Task: estimate the RPA@r²SCAN result for K2Cd (space group P6/mmm).
Answer: formation energy per atom 0.13 eV/atom

Task: estimate the LAK result for TiWPt2Si4 (space group P2/m) (remark: doubtful: it includes the strain energy of another functional's geometry).
Answer: formation energy per atom -0.32 eV/atom